Calculated properties

the reaction Mo(C6H6)(CO)3* → Mo(CO)3* + C6H6* on Mo(110) / rev-vdW-DF2 (remark: this method missed its lab check; it probably has a faster way to split; only an estimate, as no saddle converged) / activation barrier from the adsorbed reactant: 1.13 eV / energy of the transition state relative to the gas-phase reactant: -4.19 eV
reaction Ru(PhEt)(chd)* → Ru(cyclo[C(CHCH3)CHCHCHCHCH])(chd)* + H* on Ru(0001) precovered with 7.5 O per nm², 1.59 nm² cell, PhEt: ethylbenzene, chd: 1,3-cyclohexadiene / RPBE//rev-vdW-DF2 (remark: the reactant is unbound in this method, so this means little) / activation barrier from the adsorbed reactant: 0.56 eV
elementary step *OH → *H + *O on Rh(211) / RPBE//rev-vdW-DF2 / activation barrier from the adsorbed reactant: 1.09 eV